{"compound": "LiNi6P4", "space_group": "P-6m2", "method": "PBE", "energy of formation [eV/atom]": -0.55}
{"compound": "ScFeS3", "space_group": "Pm-3m", "method": "SevenNet-0 (machine-learned potential)", "energy of formation [eV/atom]": -0.67}
{"compound": "WCo2Al", "space_group": "Fm-3m", "system": "FM", "method": "PBE", "energy of formation [eV/atom]": -0.18}
{"compound": "HgPbO3", "space_group": "Cmcm", "method": "PBEsol", "energy of formation [eV/atom]": -0.64}
{"compound": "MnPt", "space_group": "P4/mmm", "method": "rSCAN", "remark": "doubtful: it includes the strain energy of another functional's geometry", "energy of formation [eV/atom]": -0.70}
{"compound": "ordered Hf0.25Zr0.25Ti0.5S2", "space_group": "P422", "method": "PBEsol", "energy of formation [eV/atom]": -1.24}
{"compound": "MoTi3Si4", "space_group": "Pmmm", "method": "PBEsol", "energy of formation [eV/atom]": -0.51}
{"compound": "Pb2NbTiO6", "space_group": "P4/mmm", "method": "PBEsol", "remark": "doubtful: it includes the strain energy of another functional's geometry", "energy of formation [eV/atom]": -2.22}
{"compound": "Hf3TiN4", "space_group": "R-3m", "method": "LAK", "remark": "doubtful: it includes the strain energy of another functional's geometry", "energy of formation [eV/atom]": -1.78}
{"compound": "In2GaPAs2", "space_group": "Imm2", "method": "PBE+D3(BJ)", "energy of formation [eV/atom]": -0.20}
{"compound": "TaIrCo2", "space_group": "P4/mmm", "method": "PBE", "energy of formation [eV/atom]": -0.39}
{"compound": "CoNbSi2", "space_group": "Pmmm", "method": "PET-OMat-S (machine-learned potential)", "energy of formation [eV/atom]": -0.28}
{"compound": "YLuO3", "space_group": "P3m1", "method": "SevenNet-0 (machine-learned potential)", "energy of formation [eV/atom]": -3.58}
{"compound": "Mo2Fe2NiSi4", "space_group": "P3m1", "method": "MS2", "remark": "doubtful: it includes the strain energy of another functional's geometry", "energy of formation [eV/atom]": 0.10}
{"compound": "ordered PbCl0.4Br1.6", "space_group": "P4/n", "method": "PET-MAD-S 1.6 (machine-learned potential)", "energy of formation [eV/atom]": -1.24}
{"compound": "Si3GeAs4SeO", "space_group": "P1", "method": "LDA", "remark": "doubtful: it includes the strain energy of another functional's geometry", "energy of formation [eV/atom]": -0.34}
{"compound": "ordered Al0.25Ga0.75BNP", "space_group": "P-6m2", "method": "PET-OMAD-S+D3(BJ) (machine-learned potential)", "energy of formation [eV/atom]": -0.17}
{"compound": "Cs2AgInBr6", "space_group": "P4/mmm", "method": "PBEsol", "energy of formation [eV/atom]": -1.26}
{"compound": "MoS3", "space_group": "Pm-3m", "observed": "MoS3 (phase not stated): formation enthalpy = -61.2 kcal/mol (298 K)", "method": "PBEsol", "energy of formation [eV/atom]": -0.04}
{"compound": "SnBiSbSe4", "space_group": "R3m", "method": "r2SCAN", "energy of formation [eV/atom]": -0.11}
{"compound": "Co2PtCu", "space_group": "Cm", "method": "MACE-MPA-0 (machine-learned potential)", "energy of formation [eV/atom]": 0.01}
{"compound": "AuBi3", "space_group": "Pm-3m", "method": "PBEsol", "energy of formation [eV/atom]": 0.15}
{"compound": "In2BAlN4", "space_group": "I-4", "method": "PW91", "energy of formation [eV/atom]": -0.62}
{"compound": "LiNbO3", "space_group": "R-3", "system": "R3 order with 57% unlike pairs", "observed": "LiNbO3 (hexagonal, R3c): formation enthalpy = -1365.2 kJ/mol (298 K)", "method": "PBE", "remark": "doubtful: it includes the strain energy of another functional's geometry", "energy of formation [eV/atom]": -2.49}